Computed values

Within HSE, orthorhombic Sr2HfS4 [No. 55] is found to have a calculated minimum direct band gap of 2.44 eV, a calculated energy gap including spin-orbit interaction of 2.43 eV, a calculated density of 4.58 g/cc and an E_hull (compound itself excluded from the hull) of 13 meV per atom. Within r²SCAN, rhombohedral Sc4S [No. 166] (remark: the magnetic order is undecided) is found to have a net magnetic moment μ of 0.00 Bohr magnetons per atom. Within r²SCAN, MnNi7 [Fm-3m] is found to have a largest site-resolved magnetic moment of 3.51 Bohr magnetons, a saturation magnetisation μ_0M_s of 1.15 T, an absolute DOS spin polarization at EF of 67 % and an energy change from FM to the most stable non-FM ordering of 87 meV per magnetic atom. The (0001) surface of Ba3V2O8 [R-3m] was studied in the study of adsorption in HSE06+D4 (starting from r2SCAN's structures), where its energy of adsorption of H2O from the D4-corrected HSE06 hybrid functional equals -0.84 eV. rhombohedral Sc4Pd3In [No. 166] was studied in r²SCAN, where its enthalpy of formation equals -0.80 eV per atom. Zr3O2 [R-3c] was studied in r²SCAN, where its Wulff shape elongation equals 1.05, its flatness of the equilibrium crystal habit equals 1, its weighted surface energy γ̄ (Wulff shape) equals 1.70 J m-2, its 5 nm particle formation energy equals -2.096 eV per atom and its degree of sphericity of the equilibrium crystal habit equals 0.95. Within r²SCAN, Ir2ZrSi [Cmcm] is found to have a compression modulus of 247 GPa. orthorhombic Ga2VO4 [No. 74] was studied in r2SCAN+U+rVV10, where its calculated band-gap energy equals 0.00 eV. Within band alignment in G0W0 (on r2SCAN's bands), the (1 1 0) face of tetragonal KGaTe2 [No. 122] (remark: about 0.5 eV less on a face of like energy) is found to have a CBM energy above the H⁺/H₂ redox level at pH 7 (G₀W₀) of 0.99 eV. The (0 0 1) face of tetragonal TiCo4Ge3 [No. 123] was studied in r²SCAN, where its γ_surf equals 1.39 J m-2. Within DFT-LDA, Ti2ZnC MAX phase is found to have a G-modulus of 62 GPa and a Young's modulus of 161 GPa. scheelite-type sodium cerium molybdate [No. 82] was studied in r2SCAN+U, where its compression modulus equals 72 GPa. The (0 1 1) face of perovskite DyRhO3 was studied in r²SCAN (remark: may be polar), where its γ_surf equals 2.15 J m-2. Within the study of a defect in DD-RSH-CAM (in r2SCAN+rVV10's lattice), interstitial O in trigonal Sr2Bi2Se5 [No. 164] is found to have a DD-RSH-CAM acceptor ionisation energy of the defect, measured from the valence band edge of 0.91 eV and a DD-RSH-CAM energy separation between the deepest defect level and the nearer of the VBM and CBM of 0.45 eV. orthorhombic YFeGa [No. 74] was studied in r²SCAN (remark: the magnetic order is undecided), where its largest site-resolved magnetic moment equals 2.76 Bohr magnetons, its saturation magnetisation μ_0M_s equals 0.00 T, its absolute DOS spin polarization at EF equals 0.00 % and its energy change from FM to the most stable non-FM ordering equals -3 meV per magnetic atom. monoclinic Hf5ZrN6 [No. 12] was studied in GGA-PBEsol, where its cell volume per atom equals 11.5 Å^3/atom.